Computed values

hybrid DFT (HSE06) predicts that a neutral Ge vacancy (site 2 of 5) in monoclinic GaTi4Ge7 in C2, #5 (48-site supercell, all Δμ = 0 relative to the elemental phases) (remark: doubtful: it includes the strain energy of another functional's geometry) has a defect formation energy of 1.17 eV.
MACE-MPA-0 (machine-learned potential) predicts that a neutral Pd vacancy in orthorhombic Au3Pd in Pmm2, #25 (supercell of 32 atoms, under gold-rich conditions) has a defect formation energy of 0.69 eV.
r2SCAN+rVV10 predicts that a neutral Hf vacancy (site 1 of 2) in monoclinic SnHf3O8 in C2/m, #12 (36-site supercell, all Δμ = 0 relative to the elemental phases) has a defect formation energy of 18.80 eV.
MACE-MPA-0 (machine-learned potential) gives a neutral native K interstitial in trigonal CdKSbCl6 in P312, #149 (27-site supercell, all Δμ = 0 relative to the elemental phases) a defect formation energy of -1.82 eV.